At the RPBE level, TaN (Fm-3m) (in tension along [111], other stresses relaxed) (remark: not checked against measurements; in r2SCAN the structure is unstable, or nearly so, even before it's strained; another distortion may set in much earlier; earlier instabilities weren't tested) shows an ε_eng at peak tensile stress of 50 %.
According to PBEsol, Au (Fm-3m) (in tension along [111], other stresses relaxed) (remark: not checked against measurements; in r2SCAN an instability sets in before the peak) has an ε_eng at peak tensile stress of 17.5 %.
According to RPBE, SiO2 (P3_121, #152) (α-quartz phase, tensile loading in the [10-10] direction, remaining stresses relaxed to zero) (remark: not checked against measurements; another distortion may set in much earlier; the crystal gives way abruptly) has an ε_eng at peak tensile stress of 37.5 %.
According to r²SCAN, NiSi (Pnma, #62) (isostructural with MnP, axes chosen so that b < a < c, pulled parallel to [100], only the axial stress nonzero) (remark: not checked against measurements; not well converged with the k-mesh, so an early peak may not be real; the crystal gives way abruptly) has an ε_eng at peak tensile stress of 4.1 %.
According to RPBE, Ta (Im-3m, #229) (tensile axis ∥ [110], all other σij = 0) (remark: not checked against measurements; in r2SCAN an instability sets in before the peak) has an ε_eng at peak tensile stress of 35 %.
According to RPBE, SrTiO3 (Pm-3m) (cubic perovskite structure, in tension along [110], other stresses relaxed) (remark: not checked against measurements; in r2SCAN the structure is unstable, or nearly so, even before it's strained; earlier instabilities weren't tested) has an ε_eng at peak tensile stress of 40 %.
According to r²SCAN, TiSi2 (Fddd, #70) (C54 cell with b < a < c, [110] tension with full relaxation of lateral and shear stresses) (remark: not checked against measurements) has an ε_eng at peak tensile stress of 14.6 %.
At the RPBE level, Rh (Fm-3m) (in tension along [100], other stresses relaxed) (remark: not checked against measurements; in r2SCAN an instability sets in before the peak) shows an ε_eng at peak tensile stress of 30 %.
According to PBEsol, Al (Fm-3m, #225) (tensile axis ∥ [211], all other σij = 0) (remark: not checked against measurements; in r2SCAN an instability sets in before the peak) has an ε_eng at peak tensile stress of 17.5 %.